pyrite-type magnesium ditelluride, temperature: 600, bands: hse06, carriers: electrons, doping: 19
functional: strained cells' levels (r²SCAN, without spin-orbit coupling)
electron deformation potential: 2.2 eV

Mg5 Sb4 Zn1 (P3m1, no. 156), temperature: 300, bands: hse06, carriers: electrons, doping: 19
functional: strained cells' levels (r²SCAN, without spin-orbit coupling)
electron deformation potential: 2.3 eV